YCuSi (P63/mmc, hexagonal) | rev-vdW-DF2 | heat of formation: -0.71 eV/atom
YRh2AlGe (P4/nmm, tetragonal) | SevenNet-0 (machine-learned potential) | heat of formation: -0.97 eV/atom
Ba2Lu2O5 (P4/mmm, tetragonal) | WC | heat of formation: -3.34 eV/atom
Ti2RuNi2Ag5 (P4/mmm) | HSE (remark: doubtful: it includes the strain energy of another functional's geometry) | heat of formation: 0.23 eV/atom
Zr4PbSiN2 (P2/m, monoclinic) | r²SCAN | heat of formation: -1.08 eV/atom
InGa3Al3Sb7 (R3m) | vdW-DF2 (remark: doubtful: it includes the strain energy of another functional's geometry) | heat of formation: -0.18 eV/atom
Mo2CrS2Se4 (P3m1) | HSE (remark: not the ground state; doubtful: it includes the strain energy of another functional's geometry) | heat of formation: -0.52 eV/atom
Zn2PtO4 (Imma, orthorhombic), 62% unlike-species pairs, Imma ordering | r²SCAN | heat of formation: -0.82 eV/atom
HgMg3Se2Te2 (R3m, rhombohedral) | DFT-LDA (remark: doubtful: it includes the strain energy of another functional's geometry) | heat of formation: -0.81 eV/atom
Pd2PtGa2 (C2, monoclinic) | DFT-LDA (remark: doubtful: it includes the strain energy of another functional's geometry) | heat of formation: -0.50 eV/atom
V3WSi2C6 (P3m1) | r2SCAN+rVV10 (remark: doubtful: it includes the strain energy of another functional's geometry) | heat of formation: 0.07 eV/atom
As2S7 (P-1, triclinic) | rev-vdW-DF2 | heat of formation: -0.02 eV/atom
Nb7Co (Pm-3, cubic) | HSE (remark: doubtful: it includes the strain energy of another functional's geometry) | heat of formation: 0.13 eV/atom
Ag5BiO5 (C2/m, monoclinic) | MACE-MPA-0 (machine-learned potential) | heat of formation: -0.44 eV/atom
In4Al3NAs6 (R3m, rhombohedral) | GGA-PBEsol | heat of formation: -0.18 eV/atom
Pr2S2Te (I4/mmm, tetragonal) | MACE-MPA-0 (machine-learned potential) | heat of formation: -1.65 eV/atom
La3YAu4Pb4 (C2/m, monoclinic) | BEEF-vdW | heat of formation: -0.59 eV/atom
Cs5AgAs2 (R-3m, rhombohedral) | HSE | heat of formation: -0.35 eV/atom
KHSO3 (P-1, triclinic) | r²SCAN | heat of formation: -1.54 eV/atom
Hf3SnO8 (P-4m2) | r²SCAN | heat of formation: -3.34 eV/atom
ordered Ga0.375Al0.625N (Pm, monoclinic), 50% unlike-species pairs, Pm ordering | DFT-LDA (remark: doubtful: it includes the strain energy of another functional's geometry) | heat of formation: -1.41 eV/atom
Ta3PbC (Cmcm, orthorhombic) | r2SCAN+rVV10+SOC | heat of formation: -0.18 eV/atom
TiSnPt2S8 (P2/m) | rVV10 | heat of formation: -0.69 eV/atom
ZrPtAl (P-62m) | GGA-PBEsol | heat of formation: -1.06 eV/atom
MgAlInHfO6 (R3, rhombohedral) | r²SCAN | heat of formation: -3.02 eV/atom
PbCd3Se2S2 (P1, triclinic), 50% unlike-species pairs, P1 ordering | rev-vdW-DF2 (remark: doubtful: it includes the strain energy of another functional's geometry) | heat of formation: -0.55 eV/atom
InBi2Se4 (R-3m) | optB88-vdW | heat of formation: -0.38 eV/atom
Nb2Ir2GaBi (I-42d) | vdW-DF2 | heat of formation: -0.34 eV/atom
ordered InTe0.25S0.75 (C2/m, monoclinic), 50% unlike-species pairs, Cm ordering | r²SCAN | heat of formation: -0.60 eV/atom
Mg2PbGeO4 (Cm, monoclinic) | PBEsol+D3(BJ) (remark: doubtful: it includes the strain energy of another functional's geometry) | heat of formation: -1.74 eV/atom
CuHgAlTe3 (Cm, monoclinic) | r2SCAN+SOC (remark: doubtful: it includes the strain energy of another functional's geometry) | heat of formation: -0.34 eV/atom
AgAuCu2In8 (I4/mmm, tetragonal) | GGA-PBEsol | heat of formation: -0.08 eV/atom